DFT results

| formula | symmetry | case | theory | remark | top optical phonon [cm⁻¹] |
|---|---|---|---|---|---|
| monoclinic HfSnS4 | #11 | - | GGA-PBEsol | without LO-TO splitting | 331 |
| WO3 | Pm-3m | -0.5% biaxial strain in the (001) plane | GGA-PBE | without LO-TO splitting | 586 |